According to vdW-DF, P at the S position (P_S) (site 4 of 5) in ordered GaTe₀.₃₇₅S₀.₆₂₅ (P1) (1 of 10 replaced) (remark: doubtful: it includes the strain energy of another functional's geometry) has a substitutional energy of 1.64 eV.
According to r2SCAN, Cd at the Ca position (Cd_Ca) in calcium difluoride (Fm3̄m) (1 of 16 replaced) has a substitutional energy of 5.27 eV.
According to HSE06, Ge at the Ga position (Ge_Ga) (next to 8 Ga, 2 La and 2 Sc) in LaScGa₆ (P4/mmm) (1 of 24 replaced) has a substitutional energy of 0.04 eV.
At the PET-OMat-S (machine-learned potential) level, Zr substituting for Ti in TiNb3C2As2 (P3m1) (1 in 4) shows a substitutional energy of -0.01 eV.
According to HSE06, Ta substituting for Nb in HfNbCS (P-6m2) (1 in 8) has a substitutional energy of 0.19 eV.
According to PET-OMat-S (machine-learned potential), Li at the Ga position (Li_Ga) (5-fold site) in LaZnGa₃ (I4mm) (1 of 15 replaced) has a substitutional energy of 0.36 eV.
According to r2SCAN, Sb at the Se position (Sb_Se) (site 3 of 4) in Cd₅HgSe₆ (R3) (1 of 12 replaced) has a substitutional energy of 2.45 eV.
According to PBEsol, As at the Al position (As_Al) in B20 PdAl (1 of 16 replaced) (remark: doubtful) has a substitutional energy of 1.11 eV.
At the revTPSS level, Cd at the Bi position (Cd_Bi) (site 1 of 3) in AgBi₃S₅ (C2/m) (1 of 18 replaced) (remark: doubtful: it includes the strain energy of another functional's geometry) shows a substitutional energy of 0.05 eV.
At the r2SCAN+rVV10 level, O at the N position (O_N) (next to 2 Al, 1 Ga and 1 In) in InGaAl₃N₅ (Cm) (1 of 15 replaced) shows a substitutional energy of -1.00 eV.
At the vdW-DF-cx level, Ca at the Ba position (Ca_Ba) in B8 baria (1 of 18 replaced) (remark: doubtful: it includes the strain energy of another functional's geometry) shows a substitutional energy of -0.09 eV.
At the HSE06 level, N at the As position (N_As) (site 2 of 2) in In₄PAs₂Sb (I4̄) (1 of 8 replaced) shows a substitutional energy of 2.38 eV.
At the LDA level, Sn at the Si position (Sn_Si) (site 3 of 8) in Si₈CGe₇ (Pm) (1 of 16 replaced) (remark: doubtful: it includes the strain energy of another functional's geometry) shows a substitutional energy of 0.79 eV.
At the PET-OMat-S (machine-learned potential) level, Gd at the Nd position (Gd_Nd) in cubic Laves phase NdPt₂ (1 of 8 replaced) shows a substitutional energy of -0.19 eV.
At the rev-vdW-DF2 level, Tl substituting for Ga (site 1 of 2) in InGa3Al2As6 (C2) (1 in 12) (remark: doubtful: it includes the strain energy of another functional's geometry) shows a substitutional energy of 1.12 eV.
At the r2SCAN+SOC level, In at the Sn position (In_Sn) in WSnS₂Se₂ (P6̄m2) (1 of 4 replaced) (remark: doubtful: it includes the strain energy of another functional's geometry) shows a substitutional energy of -0.55 eV.
At the PBEsol level, Si at the Ga position (Si_Ga) (site 3 of 4) in In₃Ga₄PAs₆ (Cm) (1 of 12 replaced) (remark: doubtful) shows a substitutional energy of 1.13 eV.
According to r2SCAN+SOC, Au at the Hf position (Au_Hf) in HfNi₂Si₂ (I4/mmm) (1 of 5 replaced) (remark: doubtful: it includes the strain energy of another functional's geometry) has a substitutional energy of 4.16 eV.
At the PBEsol level, Ge at the Si position (Ge_Si) (5-fold site) in SrPdSi₃ (I4mm) (1 of 27 replaced) shows a substitutional energy of 0.05 eV.
At the r2SCAN+rVV10 level, Ag at the Pd position (Ag_Pd) in SrPdIn₄ (P2₁/m) (1 of 4 replaced) (remark: doubtful) shows a substitutional energy of 1.15 eV.
According to PBEsol, vanadium at the Al position (next to 9 Al and 3 Mn) in γ2-Mn₅Al₈ (1 of 16 replaced) has a substitutional energy of -1.13 eV.
At the PET-MAD-S 1.6 (machine-learned potential) level, Y at the Au position (Y_Au) in NiAs-type AuSn (1 of 16 replaced) shows a substitutional energy of -0.36 eV.
At the LDA level, As substituting for C in RbAgC2 (P4/mmm) (1 in 16) (remark: doubtful: it includes the strain energy of another functional's geometry) shows a substitutional energy of 1.74 eV.
According to LDA, Zn at the Bi position (Zn_Bi) in eulytite (bismuth orthosilicate) (1 of 8 replaced) (remark: doubtful: it includes the strain energy of another functional's geometry) has a substitutional energy of 2.28 eV.